Formula; Symmetry; System; Theory; MLIP-BTE fraction of phonon thermal conductivity arising from intermode tunneling at 300 K [%]; Four-phonon scattering fraction for heat-carrying phonons at 300 K (BTE, MLIP) [%]; MFP below which phonons contribute 50% of κ_lat at 300 K (ML potential, BTE) [nm]; a-axis lattice thermal conductivity at 300 K (BTE, machine-learned potential) [W/(m K)]; MLIP-based phonon thermal conductivity in the b direction at 300 K from Boltzmann transport theory [W/(m K)]; Lattice thermal conductivity along the c axis at 300 K (BTE, MLIP) [W/(m K)]
CdHfO3 (cadmium hafnate); Pnma; temperature: 300; Boltzmann equation in PET-MAD, on a structure that the potential relaxed and DFT didn't; 12.05; 14.3; 8.9; 3.65; 4.50; 4.41
La3AcSn4O14; R-3m; temperature: 300; Boltzmann equation in PET-MAD, on a structure that the potential relaxed and DFT didn't; 11.00; 9.0; 37.1; 4.07; 4.07; 4.94
LiCu2VSe4; P-42m; temperature: 300; Boltzmann equation in PET-MAD, on a structure that the potential relaxed and DFT didn't; 1.01; 16.7; 72.7; 7.26; 7.26; 2.29
TlCoAsO4; P21; temperature: 300; Boltzmann equation in PET-OMat, on a structure that the potential relaxed and DFT didn't; 55.64; 22.7; 1.3; 0.39; 0.73; 0.50